alpha-cristobalite SiO2 (101) surface carrying 4.9 × 10¹⁴ single silanols/cm², band of the O-H stretch of weakly hydrogen-bonded OH bonded to Si (the lower in wavenumber of 2 such; 2 modes per cell) at the reacting site before the step O-H* + HfI4 → O-HfI3* + HI, 1.6 nm² surface cell
functional: HSE06-D3(BJ)
remark: not checked against measurements
IR intensity per cell with the field normal to the surface: 46 km/mol